compound	space group	method	calculated minimum direct band gap [eV]	bandgap calculated with spin–orbit coupling (SOC) [eV]	experiment
orthorhombic SrAg₂GeS₄	I222	HSE06	1.66	1.40	SrAg2GeS4 (tetragonal): band gap = 1.73 eV